formula  case  method  remark  IR band intensity per simulation cell (electric field along the surface normal) [km/mol]
SiO2(101) (α-cristobalite, 4.9 single silanols/nm²)  band of the bend of OH bonded to C and Hf (the lower in wavenumber of 2 such; one mode per cell) at the reacting site after the step O-HfCl3* + glycol → O-HfCl2(OCH2CH2OH)* + HCl (earlier: HfCl4 binds at O-H and loses Cl as HCl), cell area 1.6 nm²  r2SCAN+rVV10  not checked against measurements; the product may have lower forms; less sure, as it couples to atoms that were held  0.3
amorphous Si3N4 with 4.3 NH2/nm² and 4.3 NH/nm²  band of the rock of CH3 bonded to N (mixed with the antisymmetric deformation of CH3 bonded to N; the highest in wavenumber of 4 such; 2 modes per cell) at the reacting site after the step N-H* + Hf(NMe2)4 → N-Hf(NMe2)3* + HNMe2, cell area 1.2 nm²  rev-vdW-DF2  not checked against measurements; one small patch, and a learned potential made the glass; the product may have lower forms  20